Simulation summary

compound & symmetry & case & method & remark & result \\
\hline
Al$_{2}$O$_{3}$ film on the GaN(0001) substrate & - & N atom (bonded to 3 Ga at 1.85 Å; 2.1 Å from the defect's centre; 3.5 Å into the GaN from the interface at the N face (000-1) of GaN) at a Ga vacancy (charge -2; spin moment 1 μB; 4.2 Å into the GaN from the interface at the N face (000-1) of GaN) in a stack & PBEsol ΔSCF on HSE06 geometries & atoms' shifts narrowly missed their lab check; one small model of the interface; the glass has partly ordered; the mean of any spin-split line & XPS binding-energy shift of N 1s from the same atom's defect-free value -2.05 eV \\
bare AlN(10-10) & - & N atom (in C8H24N4Ta; bonded to 2 C and Ta; one of 2 alike) of reacted Ta(NMe2)5 (split into C8H24N4Ta (on Al and N) and C2H6N (on Al)), coverage 0.59 per nm² & r²SCAN ΔSCF on r²SCAN+rVV10 geometries & not checked against measurements; other products may be lower & ΔBE(N 1s) referenced to N with 2 C neighbors and one Ta neighbor in gaseous Ta(NMe2)5, 5-atom average 1.52 eV; initial-state N 1s chemical shift relative to N bonded to 2 C and Ta in gaseous PDMAT, averaged over 5 such sites 2.65 eV; final-state (screening) part of the N 1s shift relative to N bonded to 2 C and Ta in gaseous Ta(NMe2)5, a mean over 5 such atoms -1.13 eV \\
wurtzite GaN & #186 & Si$_{\mathrm{Ga}}$–Li$_{\mathrm{Ga}}$ complex, charge -1, atom: N with 1 Si at 1.72 Å, 2 Ga at 1.93 Å and 1 Li at 2.13 Å, 1.7 Å from the defect & r²SCAN ΔSCF & such values missed their lab check & N 1s core-level shift relative to the perfect crystal -0.77 eV; initial-state contribution to the N 1s core-level shift relative to the perfect crystal -1.06 eV; screening contribution to the N 1s binding-energy shift with respect to the pristine crystal 0.29 eV \\
Si$_{4}$O$_{5}$N$_{2}$/Si(001) interface & - & N atom (bonded to 3 Si at 1.70 to 1.74 Å; 2.4 Å from the defect's centre; 2.1 Å into the amorphous Si4O5N2 from the interface) at a Si dangling bond (backed by two N and one O) with added Cl (charge 0; 2.3 Å into the amorphous Si4O5N2 from the interface) in a stack & r²SCAN ΔSCF on HSE06 geometries & atoms' shifts narrowly missed their lab check; one small model of the interface & XPS binding-energy shift of N 1s from the same atom's defect-free value 0.16 eV \\